Simulation summary

compound; system; method; remark; result
aminated monoclinic HfO2(001), with 3.8 bridging NH2 and 3.8 bridging OH per nm²; "reaction O-H* + HfCl4 → O-HfCl3* + HCl at a full inhibitor layer of aniline (bound by aniline + NH2* → C6H6N* + NH3; 3.8 per nm²), less one molecule per cell,, 1.06 nm² cell"; optB88-vdW//r²SCAN+rVV10; "not checked against measurements; the slab has a lower form"; net reaction energy with reactants and products at infinite separation -0.68 eV
methylated amorphous SiO2 (a model of SiOCH), with 2.8 Si-CH3 and 1.4 OH per nm², carrying the product of O-H* + Mo(cht)(CO)3 → O-Mo(CO)3(cht·H)*; reaction Mo(CO)3(cht·H)* + H2 → MoH(CO)3* + cht·H2, 1.45 nm² cell; ωB97M-V//r²SCAN+rVV10; "not checked against measurements; one patch of a glass that a learned potential made; the precursor's own reaction is doubtful; the slab may have a lower form"; "energy of the adsorbed products relative to the separated reactants -0.05 eV; net reaction energy with reactants and products at infinite separation 0.93 eV; overall reaction energy, separated reactants to separated products (annealed surface) 0.71 eV; energy of desorption of the volatile product 0.98 eV"